B2GP-PLYP-D3(BJ)//ωB97X-D3(BJ) gives the gas-phase dissociative electron attachment e⁻ + AlMe(SH) → Al(SH) + CH3⁻ (remark: not checked against measurements) a thermochemical threshold energy at 0 K of 1.73 eV.